Calculated properties

As4 Ga4 In1 P1 in R3m, (112̄0) surface plane, thickness t = 4.0 Å
functional: r2SCAN meta-GGA
ionisation energy: 5.53 eV